According to r2SCAN+rVV10, the (1 0 0) surface plane of bytízite (Cu3SbSe3) has a surface formation energy of 0.40 J/m2.